{"compound": "atomic F adsorbed on Si-terminated hexagonal MoSi2(10-11)", "method": "detailed balance with unit sticking on rev-vdW-DF2", "remark": "this method missed its lab check on binding energies", "log10 of the desorption rate constant in s⁻¹ at 200 °C": -39.4, "log10 of the desorption rate constant in s⁻¹ at 300 °C": -30.0, "log10 of the desorption rate constant in s⁻¹ at 400 °C": -23.4}
{"compound": "CH3CH(OH)CH2NCH2 adsorbed on Ni-terminated δ-Ni2Si(100) (axes b < a < c)", "method": "detailed balance with unit sticking on RPBE//rev-vdW-DF2", "remark": "the same calculation in rev-vdW-DF2 missed its lab check on binding energies", "log10 of the desorption rate constant in s⁻¹ at 200 °C": 11.0, "log10 of the desorption rate constant in s⁻¹ at 300 °C": 12.2, "log10 of the desorption rate constant in s⁻¹ at 400 °C": 13.0}